Formula & Space group & System & Theory & Remark & Isotropic component of the ⁴⁵Sc hyperfine interaction [MHz] & Axial anisotropic part b of the scandium-45 hyperfine tensor (A∥ = a + 2b) [MHz] \\
\hline
4H-SiC & P6_3mc & interstitial C complexed with Sc replacing Si, 4H polytype, charge 0, spin 1/2, on the quasi-cubic site of Si, about Cs symmetry, nucleus: Sc with 6 C at 2.09 to 2.61 Å, part of the defect, 2.34 Å from the atom with the most spin & r2SCAN on HSE06 geometries & transition-metal guests' couplings missed their lab check & -22.6 & 7.88 \\
baddeleyite-type HfO2 & - & Sc replacing Hf complexed with Nb replacing Hf, charge +1, spin 1/2, about C1 symmetry, nucleus: Sc with 7 O at 2.12 to 2.28 Å, part of the defect, 2.19 Å from the atom with the most spin & DD-PBE0 on HSE06 geometries & transition-metal guests' couplings missed their lab check & -11.7 & 0.46 \\